Computed values

| Crystal | System | Method | Remark | Smallest bond length between N of the adsorbate and Mo of the surface [Å] | Longest intra-adsorbate N-H bond length [Å] | Adsorbate N–N bond length [Å] |
|---|---|---|---|---|---|---|
| N2H4 adsorbed on Mo(321) precovered with 1.8 acac per nm² | 1.67 nm² cell, acac: acetylacetonate | rev-vdW-DF2 | the layer has a lower arrangement that the search missed | 2.29 | 1.05 | 1.45 |